Within RPBE//r2SCAN+rVV10, the ligand transfer F* + GeCl4 → Cl* + GeFCl3, which hands Cl to a top Hf atom (originally bonded to 5 F and 3 O) on fluorinated monoclinic HfO2(-111), with 18.3 F per nm² (1.31 nm² cell) (remark: not checked against measurements; the starting site has a lower form; the surface is metastable, as it has a lower form) is found to have an energy of adsorption before the reaction step (negative if bound) of 0.34 eV, a reaction energy with products still adsorbed, relative to the separated reactants of 1.70 eV and a ΔE<sub>rxn</sub> (separated reactants → separated products, lowest-energy surface configuration found) of 0.66 eV. Within transition-state theory on HSE06-D3(BJ)//r2SCAN+rVV10, the etch step (*O)3SiF + HCl(g) → (*O)2SiClF + *OH (HCl breaking the Si-O back bond) on SiO<sub>2</sub> (amorphous, free surface OH: 1.4 nm⁻²) (at the Si that starts bonded to F at 1.58, O at 1.62, O at 1.64 and O at 1.66 Å, whose 1.66 Å bond breaks, 1.45 nm² cell) (remark: r2SCAN+rVV10 missed its lab check on barriers; one patch of a glass that a learned potential made; one site of one small amorphous model; the surface is metastable, as it has a lower form) is found to have a log10 of the rate of passage through the TS in s⁻¹ per free site from the gas-phase reactant at 1 Torr and 25 °C of -8.2, a log10 of the rate of passage through the TS in s⁻¹ per free site from the gas-phase reactant at 1 Torr and 250 °C of -3.7, a log10 of the rate of passage through the TS in s⁻¹ per free site from the gas-phase reactant at 1 Torr and 600 °C of -1.3, a common logarithm of the rate coefficient in s⁻¹ for crossing the barrier from the adsorbed state at 25 °C of -3.9, a common logarithm of the rate coefficient in s⁻¹ for crossing the barrier from the adsorbed state at 250 °C of 2.7 and a common logarithm of the rate coefficient in s⁻¹ for crossing the barrier from the adsorbed state at 600 °C of 6.1. The 24 Zn atoms in InGaZnO<sub>4</sub> (amorphous, low density, 5.53 g/cm³) (defect-free, quenched sample 7) was studied in HSE06 on r2SCAN geometries (remark: such values missed their lab check; a learned potential made the glass), where its absolute zinc-67 quadrupolar coupling C_Q averaged over all zinc atoms equals 22.9 MHz, its magnitude of the ⁶⁷Zn quadrupole coupling constant C_Q averaged over the 21 atoms with 4 O nearest neighbors equals 22.9 MHz and its magnitude of the ⁶⁷Zn quadrupole coupling constant C_Q averaged over the 3 atoms with 5 O nearest neighbors equals 22.6 MHz. Within RPBE//rev-vdW-DF2, H<sub>2</sub>O* + O* → 2 OH* on the Ru(0001) surface is found to have a reaction barrier referenced to the separately adsorbed reactants of 0.57 eV. The reaction NH3(g) → NH2* + H* (dissociative adsorption) at two neighbouring atoms of a step's edge (bare Si and bare Si) on H-covered Si(001)-(2×1) with unrebonded SB step edges, apart from the reacting sites (4.73 nm² cell) was studied in transition-state theory on rev-vdW-DF2//r2SCAN+rVV10 (remark: r2SCAN+rVV10 missed its lab check on barriers; a spin crossing wasn't calculated), where its log10 of the rate coefficient in s⁻¹ for crossing the barrier out of the adsorbed state at 400 °C equals 10.8, its log10 of the rate coefficient in s⁻¹ for crossing the barrier out of the adsorbed state at 600 °C equals 11.2, its log10 of the rate coefficient in s⁻¹ for crossing the barrier out of the adsorbed state at 800 °C equals 11.6 and its log10 of the rate coefficient in s⁻¹ for crossing the barrier out of the adsorbed state at 1000 °C equals 11.8. Within optB88-vdW//rev-vdW-DF2, CH<sub>3</sub>CH<sub>2</sub>CH<sub>2</sub>CH<sub>2</sub> on the N/Ti-terminated (100) surface of TiN (remark: the same calculation in rev-vdW-DF2 missed its lab check) is found to have a formation energy referenced to gas-phase CH<sub>4</sub> and H<sub>2</sub> of 2.19 eV. Within DD-PBE0, N_O in amorphous In-Zn oxide (In:Zn = 1:2) (at an O site originally bonded to Zn at 1.95 Å, Zn at 2.03 Å, In at 2.12 Å, In at 2.51 Å) (remark: a learned potential made the glass; not checked against measurements, and a related check on crystals missed; a single hole may be bound too weakly; one site in one model; includes a lasting rearrangement of the glass) is found to have a (0/+1) defect level below the bottom of the conduction band of 0.86 eV and a (0/+1) defect level above the top of the valence band of 2.05 eV.